Within HSE06 ΔSCF on r²SCAN+rVV10 geometries, a C atom (bonded to 3 H and C; one of 2 alike) of intact adsorbed acetylacetone (enol) on bare monoclinic-phase HfO₂ (001) substrate (coverage = 0.95/nm2) (remark: not checked against measurements; the surface is metastable, as it has a lower form; at best metastable, as a reacted form is lower; a bond of the surface opens) is found to have a C 1s core-level shift relative to C bonded to 3 H and C in gas-phase Hacac, averaged over 2 such atoms of -0.99 eV. A C atom (bonded to 3 C and Sc; one of 2 alike) of intact adsorbed Sc(MeCp)3 on SiO₂(101) (α-cristobalite, single SiOH: 4.9 nm⁻²) (coverage = 0.61/nm2) was studied in PBEsol ΔSCF on r²SCAN+rVV10 geometries (remark: not checked against measurements; partly dissociated, with a bond stretched by over 18%), where its core-level C 1s binding-energy shift (relative to C bonded to 3 C and Sc in gaseous Sc(MeCp)3) equals -0.33 eV. Within HSE06 ΔSCF on r²SCAN+rVV10 geometries, a C atom (in C11H10Co2O5; bonded to 3 H and C; one of 3 alike) of the adsorbed product of the step CCTBA → CO* + C11H10Co2O5* (CCTBA dissociates at its Co-C bond) on pristine (0001) facet of α-phase Al₂O₃ (coverage = 0.73/nm2) (remark: not checked against measurements; the product may have lower forms) is found to have a core-level C 1s binding-energy shift (relative to C bonded to 3 H and C in gaseous CCTBA) of -0.62 eV.